First-principles data

PBEsol on HSE06 geometries gives the H-vacancy pair (H_i–V_Ga) in α-GaN (charge +1, spin 3/2, about Cs symmetry, nucleus: Ga with 4 N at 1.93 to 1.94 Å, 1.94 Å from the atom with the most spin, mean of 2 alike, the higher in isotropic coupling's size of 2 such) (remark: a state with opposed spins is lower; the ground state is unsure; the isotropic part lacks core polarization) an isotropic hyperfine parameter a(⁶⁹Ga) of -30.1 MHz and an anisotropic part (A∥ − a_iso)/2 of the ⁶⁹Ga hyperfine interaction of -0.76 MHz.
ωB97M-V//ωB97X-D3(BJ) gives the gas-phase dissociation AlH2(vinyl)⁺ → AlH(vinyl)⁺ + H (remark: not checked against measurements) a dissociation energy at 0 K of 0.88 eV.
LAK on r2SCAN geometries gives the P6₃mc phase of ZnO with 2.08% of its zinc atoms replaced by tin (8.8×10²⁰ cm⁻³) (periodically doped with neutral impurities, r2SCAN cell parameters from before doping, excluding SOC) (remark: not checked against measurements) an energy shift of the top of the valence band on doping, with the cores of the host atoms lined up of -0.013 eV, a retained spectral weight at the valence band maximum (VBM) of 95 % and a Sn-projected weight of the valence-band edge of 0.0 %.
rev-vdW-DF2 predicts that Al(Me-amd)(CH3) adsorbed on Rh(111) (Me-amd: N,N'-dimethylacetamidinate) has a Bader net charge Q_ads of 0.50 e, a ΔΦ upon adsorption (1 adsorbate per 1.01 nm²) of -1.13 eV and a highest unscaled harmonic adsorbate frequency ω_max of 3041 cm^-1.